DFT results

Crystal	Space group	Case	Functional	Remark	Result
aqueous conversion of [Cu(SO4)(H2O)5] (octahedral, doublet, ligand bound by 1 sulfuryl O) to [Cu(SO4)(H2O)3] (square pyramidal, doublet, ligand bound by 2 sulfuryl O)	-	balanced by liquid water; ligand, in any protonation state: sulfate	ωB97M-V/SMD//B3LYP-D4 with no outer waters	not checked against measurements	Gibbs energy change under standard-state conditions at 25 °C -1.3 kJ/mol
the gas-phase dissociative ionization e⁻ + ZrCp2Me2 → ZrCpMe2⁺ + Cp + 2 e⁻	-	-	PBE0-D3(BJ)//ωB97X-D3(BJ)	not checked against measurements	thermochemical threshold at 0 K 10.07 eV
single Ru adatom at the triangular-microfacet B-type step edge of Ru(0001), Mn-substituted at every third edge site	-	-	transition-state theory on PBEsol	the same calculation in r2SCAN+rVV10 missed its lab check on barriers; functionals disagree on its spin; the added element's arrangement is assumed	hop frequency per pathway for crossing the descending step at 25 °C 0.045 s⁻¹; hop frequency per pathway for crossing the descending step at 100 °C 25 s⁻¹; hop frequency per pathway for crossing the descending step at 250 °C 34000 s⁻¹; hop frequency per pathway for crossing the descending step at 400 °C 1.9e+06 s⁻¹
atomic F adsorbed on Mo(110) precovered with 23.2 B per nm²	-	1.12 nm² cell	RPBE//rev-vdW-DF2	the same calculation in rev-vdW-DF2 missed its lab check on clean surfaces	ΔE_ads (negative for stable adsorption) -4.57 eV; change in E_ads with respect to the pristine surface (positive = less strongly bound) 0.04 eV
O vacancy in a stack of amorphous HfO2 and amorphous SiO2 between TiN(001) electrodes with 1.7 more O per nm²	-	11.4 Å from the electrode's outer plane at interface 1 (with the amorphous HfO2) and 0.8 Å from the boundary between the oxides, in the amorphous HfO2, at a site bonded to 2 Hf + 1 Si, 8.6×10¹³ per cm²	LAK	one site in one model	charge state adopted at the electrode's Fermi energy 0.00 e; change in the electrode's Bader electron count caused by the defect 0.01
hydrogen-terminated 4H-SiC(0001) surface with one H bonded to each topmost Si	-	MoOCl4 adsorbed, surface cell area 0.98 nm²	r²SCAN+rVV10	an electron probably moves on adsorption; on the hexagonally stacked one of this polytype's two terraces	shortest Cl–H distance between the molecule and the surface (Cl in the molecule, H in the surface) 3.07 Å; Bader net charge of the adsorbate -0.03 e
gaseous SnH3Ph	-	name: trihydrido(phenyl)tin	ωB97M-V//ωB97X-D3(BJ)	not checked against measurements; the ion is at best metastable	EA_ad -0.31 eV; VDE (anion) 1.24 eV
zincblende boron nitride	-	Cl diffusing interstitially, path: the lowest for long-range travel, charge +1	r2SCAN	not checked against measurements	E_m 2.95 eV; migration volume ΔV_m = ∂E_m/∂P -1.3 Å3; strain derivative of the migration barrier for biaxial strain in the (001) plane (tensile positive), minimum over orientations -59 meV/%; rate of change of the diffusion barrier with equibiaxial tensile strain in the (001) plane, highest value over orientations 114 meV/%; lower limit over orientations of the slope of hopping barrier versus tensile strain, uniaxial loading along [110] -123 meV/%; maximum strain derivative of the migration barrier over orientations, uniaxial stress along [110] (tensile strain positive) 197 meV/%
amorphous SiO₂ with a methylated surface, used as a model of SiOCH, having 2.8 Si-CH₃ and 1.4 OH per square nanometer	-	reaction O-H* + MoCl5 → O-MoCl4* + HCl, surface cell area 1.45 nm²	r²SCAN+rVV10	one patch of a glass that a learned potential made; the slab may have a lower form	d_Mo-O (new bond, product state) 1.80 Å
polar orthorhombic (Pca21) HfO2 with V on 12.5% of the cation sites and compensating vacancies on 3.12% of the cation sites	-	stress-free, one quasi-random Hf27V4O64 cell, single domain, axis 1 the long one and 3 along the polarization as counted from fluorite	r²SCAN+rVV10	not checked against measurements	piezoelectric coefficient d33 -2.7 pm/V; piezoelectric coefficient d31 -6.6 pm/V; piezoelectric coefficient d32 -0.9 pm/V; piezoelectric coefficient d15 -7.4 pm/V; piezoelectric coefficient d24 9.6 pm/V; d33,f (clamped film, along c) -4.52 pm/V
free pair of neutral tungsten and gold atoms	-	lowest-energy electronic state found	scalar-relativistic r²SCAN	-	HOMO eigenvalue at an interatomic distance of 1 Å -5.04 eV; HOMO eigenvalue at an interatomic distance of 1.1 Å -5.24 eV; HOMO eigenvalue at an interatomic distance of 1.2 Å -5.06 eV; HOMO eigenvalue at an interatomic distance of 1.3 Å -4.70 eV; HOMO eigenvalue at an interatomic distance of 1.4 Å -4.30 eV; HOMO eigenvalue at an interatomic distance of 1.5 Å -3.89 eV
single tungsten adatom on the silicon (100)-(2×1) surface with one fluorine atom bonded to every dimer atom	-	surface reaction allowed	HSE06+D3(BJ)//r²SCAN+rVV10	the same calculation in r2SCAN+rVV10 missed its lab check; it reacts with the surface, and a lower structure may well be missing	adatom binding energy E_b, free-atom reference (positive = bound) 4.42 eV
thermal ALD of Ir on Ir(211) from Ir(MeCp)(cod), then O2, then H2	-	doses: 10 Pa for 2 s then 100 Pa for 10 s then 100 Pa for 10 s, with 5 s purges, cod: 1,5-cyclooctadiene	a mean-field microkinetic model on rev-vdW-DF2 (worse than guessing on published processes)	this model missed its lab check; every site acts as a step edge in the model; the precursor already loosens a ligand as it lands; the model has no sink for the precursor's carbon, so any that stays limits growth; rests on which adsorbates are assumed to crowd each other; the precursor may go on decomposing, so the real window may end far lower; the film may be impure; by-products leave only because the model's crowding weakens their binding; near this end, the cycles swing, perhaps falsely, and their mean is taken	T_min of the ALD window (scan range 50–400 °C) 150 °C
Fe-doped orthorhombic Pbcn HfO₂ with 18.8% of cation sites doped and charge-compensating O vacancies on 4.69% of O sites	-	relaxed lattice parameters and positions (zero stress), one Hf₂₆Fe₆O₆₁ SQS, no configurational averaging	HSE06 on r²SCAN+rVV10 geometries	not checked against measurements	theoretical bandgap (counting any defect levels) 3.63 eV
RhGa₃	Cmcm	r2SCAN-relaxed structure, a < c < b	PBEsol + Boltzmann transport with a constant mean free path	not checked against measurements	transverse orbital magnetoresistance Δρ/ρ at Bλ = 100 T nm (averaged over three axes) 1.1 %; transverse orbital magnetoresistance Δρ/ρ at Bλ = 1000 T nm (averaged over three axes) 38 %; orbital LMR at B × MFP = 100 T nm (mean of three axes) 0.59 %; orbital LMR at B × MFP = 1000 T nm (mean of three axes) 15 %
SiO₂ film on the Si(001) substrate in model 2	-	O atom (bonded to 2 Si at 1.62 to 1.64 Å with an angle of 138°; 2.7 Å from the defect's centre; 0.5 Å into the Si from the interface) at interstitial H (charge +1; 2.5 Å into the Si from the interface) in a stack	PBEsol ΔSCF on HSE06 geometries	atoms' shifts narrowly missed their lab check; one small model of the interface	ΔBE (O 1s, same atom, with defect minus without) 0.56 eV; O 1s initial-state shift referenced to the same atom without the defect 0.63 eV; final-state component of the O 1s CLS vs. the same atom in the defect-free cell -0.07 eV